Simulation summary

compound & case & functional & remark & change in transition-state energy from the clean surface, with both energies relative to the gas [eV] \\
\hline
reaction H2* → 2 H* on Ru(0001) precovered with 1.3 dmpd per nm² & 1.59 nm² cell, dmpd: 2,4-dimethylpentadienyl & optB88-vdW//rev-vdW-DF2 & the same calculation in rev-vdW-DF2 missed its lab check on clean surfaces' barriers; the clean surface's cell may differ in width & 0.09 \\
splitting of chemisorbed HF into fluorine and hydrogen adatoms on Mo(110) pre-covered by fluorine at 10.7 atoms/nm² & slab cell with a surface area of 1.12 nm² & RPBE//rev-vdW-DF2 & the layer has a lower arrangement that the search missed; the layer rearranges into a higher form than its reference, and a lower one may exist & 0.29 \\